{"compound": "Gd₂TeO₆", "space_group": "P2₁2₁2₁", "method": "r2SCAN", "field gradient Vzz (Te) [×10²¹ V/m²]": -3.81, "field gradient's asymmetry (Te)": 0.59}
{"compound": "CaMgPd2Al2", "space_group": "P-3m1", "method": "r2SCAN", "field gradient Vzz (Ca) [×10²¹ V/m²]": -1.59, "field gradient's asymmetry (Ca)": 0.00, "quadrupole coupling size (Ca) [MHz]": 1.57, "highest NQR line (Ca) [MHz]": 0.336, "field gradient Vzz (Mg) [×10²¹ V/m²]": 0.90, "field gradient's asymmetry (Mg)": 0.00}
{"compound": "Ti₃RhAl₂C", "space_group": "Fd3̄m", "method": "r2SCAN", "field gradient Vzz (Al) [×10²¹ V/m²]": 0.37, "field gradient's asymmetry (Al)": 0.00, "quadrupole coupling size (Al) [MHz]": 1.32, "highest NQR line (Al) [MHz]": 0.396, "field gradient Vzz (C) [×10²¹ V/m²]": -0.32, "field gradient's asymmetry (C)": 0.00}
{"compound": "Cs2CeS2Cl2", "space_group": "I4/mmm", "method": "r2SCAN+rVV10", "field gradient Vzz (Cs) [×10²¹ V/m²]": -3.10, "field gradient's asymmetry (Cs)": 0.00, "quadrupole coupling size (Cs) [MHz]": 0.257, "highest NQR line (Cs) [MHz]": 0.055, "field gradient Vzz (S) [×10²¹ V/m²]": -0.39, "field gradient's asymmetry (S)": 0.30}
{"compound": "KTi(SO₄)₂·H₂O", "space_group": "P2₁/m", "method": "r2SCAN+U", "field gradient Vzz (K) [×10²¹ V/m²]": -1.36, "field gradient's asymmetry (K)": 0.10, "quadrupole coupling size (K) [MHz]": 1.98, "highest NQR line (K) [MHz]": 0.991, "field gradient Vzz (Ti) [×10²¹ V/m²]": 7.53, "field gradient's asymmetry (Ti)": 0.80}
{"compound": "VCoGa", "space_group": "P-62m", "method": "r2SCAN", "field gradient Vzz (V) [×10²¹ V/m²]": -4.49, "field gradient's asymmetry (V)": 0.86, "quadrupole coupling size (V) [MHz]": 5.65, "highest NQR line (V) [MHz]": 1.12, "field gradient Vzz (Ga) [×10²¹ V/m²]": 7.76, "field gradient's asymmetry (Ga)": 0.07}
{"compound": "Y₂Ni₄IrAs₃", "space_group": "P4̄m2", "method": "r2SCAN", "field gradient Vzz (Y) [×10²¹ V/m²]": -2.37, "field gradient's asymmetry (Y)": 0.59}
{"compound": "C₁₄H₂₆Mo₂N₃NaO₁₇", "space_group": "P1", "method": "r2SCAN+U+rVV10", "field gradient Vzz (Na) [×10²¹ V/m²]": 0.70, "field gradient's asymmetry (Na)": 0.76, "quadrupole coupling size (Na) [MHz]": 1.75, "highest NQR line (Na) [MHz]": 0.958}
{"compound": "Sc₂NiGe₂", "space_group": "C2/m", "method": "r2SCAN", "field gradient Vzz (Ni) [×10²¹ V/m²]": -2.24, "field gradient's asymmetry (Ni)": 0.86, "quadrupole coupling size (Ni) [MHz]": 8.77, "highest NQR line (Ni) [MHz]": 4.90}
{"compound": "Sc12Co6In", "space_group": "Im-3", "method": "r2SCAN", "field gradient Vzz (Sc) [×10²¹ V/m²]": 1.83, "field gradient's asymmetry (Sc)": 0.89, "quadrupole coupling size (Sc) [MHz]": 9.72, "highest NQR line (Sc) [MHz]": 1.91, "field gradient Vzz (Co) [×10²¹ V/m²]": 5.54, "field gradient's asymmetry (Co)": 0.75}
{"compound": "Sr₂Cu₃Zn₅", "space_group": "P4̄m2", "method": "r2SCAN", "field gradient Vzz (Sr) [×10²¹ V/m²]": 1.20, "field gradient's asymmetry (Sr)": 0.05, "quadrupole coupling size (Sr) [MHz]": 8.83, "highest NQR line (Sr) [MHz]": 1.47}
{"compound": "Rb₃Cd₂NiF₉", "space_group": "P3̄m1", "method": "r2SCAN+U", "field gradient Vzz (Cd) [×10²¹ V/m²]": -0.43, "field gradient's asymmetry (Cd)": 0.03, "field gradient Vzz (Ni) [×10²¹ V/m²]": 0.017, "field gradient's asymmetry (Ni)": 0.09, "quadrupole coupling size (Ni) [MHz]": 0.068, "highest NQR line (Ni) [MHz]": 0.034}
{"compound": "CaSnV₂O₈", "space_group": "C2/m", "method": "r2SCAN", "field gradient Vzz (Ca) [×10²¹ V/m²]": 3.15, "field gradient's asymmetry (Ca)": 0.59, "quadrupole coupling size (Ca) [MHz]": 3.11, "highest NQR line (Ca) [MHz]": 0.642, "field gradient Vzz (Sn) [×10²¹ V/m²]": 2.14, "field gradient's asymmetry (Sn)": 0.39}
{"compound": "Ag₃SnSe₂S₂", "space_group": "C2", "method": "r2SCAN+rVV10", "field gradient Vzz (Sn) [×10²¹ V/m²]": -0.29, "field gradient's asymmetry (Sn)": 0.32, "field gradient Vzz (Se) [×10²¹ V/m²]": 24.1, "field gradient's asymmetry (Se)": 0.12, "field gradient Vzz (S) [×10²¹ V/m²]": 10.3, "field gradient's asymmetry (S)": 0.04}
{"compound": "LaSc₃Al₈", "space_group": "R3m", "method": "r2SCAN", "field gradient Vzz (La) [×10²¹ V/m²]": -4.18, "field gradient's asymmetry (La)": 0.00, "quadrupole coupling size (La) [MHz]": 20.8, "highest NQR line (La) [MHz]": 4.47}
{"compound": "BiIn₂Te₄", "space_group": "P4/nnc", "method": "r2SCAN+rVV10", "field gradient Vzz (Bi) [×10²¹ V/m²]": -58.1, "field gradient's asymmetry (Bi)": 0.00, "quadrupole coupling size (Bi) [MHz]": 593, "highest NQR line (Bi) [MHz]": 98.8, "field gradient Vzz (Te) [×10²¹ V/m²]": -18.0, "field gradient's asymmetry (Te)": 0.35}